Calculated properties

## interstitial H in amorphous In-Mg-O with an In/Mg atomic ratio of 5/1
HSE06 + transition-state theory with r2SCAN prefactors results
remark: a learned potential made the glass; the activation energy is too high, to judge by measurements on In-Ga-Zn oxides
inter-sample standard deviation of the diffusivity activation energy, charge state +1, between 100 and 400 °C: 0.27 eV